Calculated properties

We ran PET-OMat-S+D3(BJ) (machine-learned potential) on W4Se7S [Cm] and found that its volume is 19.7 A^3/atom.
When Mg2TeSO8 [P-4m2] is calculated with MS1, the strong-absorption edge at α = 10 × 10⁴ cm⁻¹ is 4.801 eV, the reflectivity at 589 nm is 3.446 %, the refractive index n (λ = 589 nm) is 1.456, the extinction coefficient at 589 nm is 0.000, the refractive index n (λ = 193 nm) is 1.464 and the extinction coefficient at 193 nm is 0.020.
We ran DFT-r2SCAN on Cd substituting for Al (4-fold site) in Ca2Al2O5 [Ima2] (1 in 8) (remark: doubtful: the moment doesn't fit the electron count, so bands are partly filled on this k-mesh) and found that its total magnetization of the cell is 0.778 μ_B and its largest local spin magnetic moment μ_spin is 0.143 μ_B.
We ran DFT-PBEsol on Nb2Pt2Ag5Pd3 [Cm] and found that its N(E) within ~0.4 eV of EF is 0.600 states/eV per atom, its arithmetic mean of the Voigt and Reuss shear moduli is 60.91 GPa, its Hill-averaged Young's modulus is 164.2 GPa, its max. Γ phonon freq. (computed cell) is 209.4 cm^-1, its mixing energy relative to NbPtPd4 and NbPtAg4 in the Cmmm structure is -30.21 meV per atom and its Poisson's ratio (Hill) is 0.348.
When Zn substituting for Al in Pd3Al [P4/mbm] (1 in 8) is calculated with DFT-HSE06, the N(E) within ~0.4 eV of EF is 0.359 states/eV per atom.
When Pb substituting for Ag (4-fold site) in Ba2PdAg3Sb4 [P-4m2] (1 in 12) is calculated with r2SCAN+SOC (remark: doubtful: it includes the strain energy of another functional's geometry), the substitution energy E_sub is 0.84 eV.
When substitutional Rh on the Ni site (Rh_Ni) in nickel disilicide (NiSi2) [Fm-3m] (sublattice concentration 1/8) is calculated with optB88-vdW (remark: doubtful: it includes the strain energy of another functional's geometry), the substitution energy E_sub is -0.40 eV.
We ran DFT-PBEsol on Y5CN4 [R-3m] (remark: without LO-TO splitting) and found that its highest phonon wavenumber at q = 0 (without LO–TO splitting) is 550 cm^-1.
We ran DFT-HSE06 on Fe2Si8As3P5 [P1] and found that its average bond length from As to its 4 closest atoms is 2.369 angstrom.
When the La2Mn2O3Se2 (100) surface [I4/mmm] (4.0-Å-thick slab) is calculated with DFT-r2SCAN (remark: not the ground state), the ionization potential (IP) is 4.59 eV.
When neutral Cu on the Te site (Cu_Te) (3-fold site) in SrScCuTe3 [Cmcm] (pure-element reservoirs, 36-atom supercell) is calculated with DFT-r2SCAN, the E_form is 3.73 eV.
When Cu2ZnSnSeSTe2 [Cm] is calculated with DFT-PBEsol, the volume is 24.4 A^3/atom.